Simulation summary

LuYCo4 [F-43m] by r2SCAN, Reuss's bound at 300 K -> BR (300 K, r2SCAN) 113.3 GPa